First-principles data

K2CaCoF6 (space group P2/m) / r2SCAN+U shifted to the HSE06 gap / refractive index at long wavelengths: 1.45 / electronic permittivity: 2.09 / refractive index at 589 nm: 1.45 / birefringence at long wavelengths: 0.006 / birefringence at 589 nm: 0.007 / Abbe number: 88